* C44H34N2S6 (space group P-1): HSE06+D3(BJ) calculated band gap 0.4 eV